First-principles data

HfAgZn (space group I4mm) / HSE03 / computed bandgap 0.00 eV
TaW5Mo4 (space group #123) / BEEF-vdW (remark: doubtful) / DOS within ~0.2 eV of E_F 0.560 states/eV per atom
SrMg2Cu2Sn2 (space group R-3m), Ag substituting for Mg, 1 in 8 / r²SCAN / substitution energy E_sub 0.30 eV
MnFeCoNi (space group I-4m2), (100) surface, 5.2 Å film / HSE06 / computed bandgap 0.00 eV